α-cristobalite SiO2(101) with 4.9 single silanols per nm², etch step (*O)3Ti(OH) + HCl(g) → (*O)3TiCl + H2O(g) (HCl replacing OH; Ti in place of the reacting Si atom), 1.63 nm² cell by HSE06-D3(BJ)//r²SCAN+rVV10 (remark: r2SCAN+rVV10 missed its lab check on barriers; a higher saddle may lie on the way; the saddle covers only a later part of the step) → activation barrier (from the start of the path) 0.24 eV, transition-state energy (relative to the separated reactants) -0.64 eV, overall barrier (largest rise from any state to a later one, desorption included) 0.59 eV
hydrogen-terminated silicon (110) with one Si-H bond per top-layer atom, etch step (*Si)(*SiH)2SiH + HF(g) + H2O(g) → (*SiH)2SiHF + *SiH + H2O(g) (HF breaking the Si-Si back bond, with H2O as the proton's relay), 1.25 nm² cell by rev-vdW-DF2//r²SCAN+rVV10 (remark: r2SCAN+rVV10 missed its lab check on barriers; a higher saddle may lie on the way; the saddle covers only part of the step) → activation barrier (from the adsorbed state) 1.71 eV, transition-state energy (relative to the separated reactants) 1.05 eV, reverse barrier (from the adsorbed products) 1.84 eV